DFT results

r2SCAN+rVV10 predicts that a surface Si atom (bonded to 4 Ni and Si, and to Br of the adsorbate; 0.1 Å above the adsorbate-free surface's top heavy atom) beside reacted HBr (split into Br (on Si) and H (on Si)) on bare Pnma-NiSi(010) (shortest cell edge along b) (adsorbed at an areal density of 0.89/nm²) (remark: the thin slab distorts; the surface is metastable, as it has a lower form; other products may be lower) has a shortest bond length Si-Ni of 2.26 Å, a longest bond length Si-Ni of 2.43 Å, a bond length Si-Si of 2.48 Å and a bond length Si-Br (to the adsorbate) of 2.27 Å.